{"formula": "TiV6Mo5", "sg": "Cmmm", "case": "(010) facet, 12.9 Å film", "xc": "r2SCAN", "average distance from each atom to its closest neighbor [angstrom]": 2.582, "distance between the top and bottom atomic planes of the slab [angstrom]": 10.80, "shortest interatomic distance [angstrom]": 2.535}
{"formula": "GaAlAsSb", "sg": "Pmm2", "case": "(010) facet, 10.5 Å film", "xc": "HSE06", "average distance from each atom to its closest neighbor [angstrom]": 2.524, "distance between the top and bottom atomic planes of the slab [angstrom]": 9.121, "shortest interatomic distance [angstrom]": 2.425}
{"formula": "NbFe2In", "sg": "Fm-3m", "case": "(110) facet, 8.6 Å film", "xc": "r2SCAN", "average distance from each atom to its closest neighbor [angstrom]": 2.609, "distance between the top and bottom atomic planes of the slab [angstrom]": 7.488, "shortest interatomic distance [angstrom]": 2.544}
{"formula": "Cs2BeO2", "sg": "C2/m", "case": "(010) facet, 11.7 Å film", "xc": "HSE06", "average distance from each atom to its closest neighbor [angstrom]": 2.029, "distance between the top and bottom atomic planes of the slab [angstrom]": 9.219, "shortest interatomic distance [angstrom]": 1.507}
{"formula": "MoPd4", "sg": "R-3m", "case": "(10-11) facet, 7.1 Å film", "xc": "r2SCAN", "average distance from each atom to its closest neighbor [angstrom]": 2.673, "distance between the top and bottom atomic planes of the slab [angstrom]": 6.537, "shortest interatomic distance [angstrom]": 2.629}
{"formula": "Ti2RuAl3", "sg": "P6_3/mmc", "case": "(10-10) facet, 13.2 Å film", "xc": "r2SCAN", "average distance from each atom to its closest neighbor [angstrom]": 2.632, "distance between the top and bottom atomic planes of the slab [angstrom]": 12.07, "shortest interatomic distance [angstrom]": 2.482}
{"formula": "CaPtGe", "sg": "P2_1/c", "case": "(001) facet, 3.5 Å film", "xc": "r2SCAN", "average distance from each atom to its closest neighbor [angstrom]": 2.505, "distance between the top and bottom atomic planes of the slab [angstrom]": 2.196, "shortest interatomic distance [angstrom]": 2.360}
{"formula": "Al5P2As3", "sg": "C2", "case": "(100) facet, 13.3 Å film", "xc": "HSE06", "average distance from each atom to its closest neighbor [angstrom]": 2.348, "distance between the top and bottom atomic planes of the slab [angstrom]": 12.77, "shortest interatomic distance [angstrom]": 2.199}